Simulation summary

3C-silicon carbide, interstitial N (N_i), charge state q = 0, spin S = 1/2 by r2SCAN meta-GGA → shortest N–C interatomic distance 1.39 Å, bond-stretching force constant k between N and its nearest C neighbor 34.6 eV/Å², separation between the nitrogen atom and each of its 2 nearest silicon atoms 1.70 Å, N–Si stretching force constant for the 2 nearest Si neighbors 20.5 eV/Å²
cubic C (carbon) (Fd-3m), substitutional N impurity (N_C), q = -1 by DFT (PBEsol) (remark: from a small supercell, whose images affect the defect strongly) → separation between the nitrogen atom and each of its 3 nearest carbon atoms 1.44 Å, N–C stretching force constant for the 3 nearest C neighbors 18.3 eV/Å², distance between N and its 4th closest C neighbour 2.16 Å, N–C stretching force constant for the 4th nearest C atom 11.4 eV/Å²